r2SCAN+rVV10 predicts that the band of the Hf-O stretch of OH bonded to Hf and Zn (one mode per cell) at the reacting site after the step Hf-O-H* + ZnEt2 → Hf-O-ZnEt* + C2H6 (earlier: HfCl4 binds at O-H and loses Cl as HCl, then H2O replaces the grafted group's Cl with OH, releasing HCl (three times)) on (101)-oriented alpha-cristobalite SiO2 with 4.9 Q3 Si-OH surface sites per nm² (1.6 nm² cell) (remark: not checked against measurements; the product may have lower forms) has an infrared intensity I⊥ (per cell, field perpendicular to the surface plane) of 39 km/mol.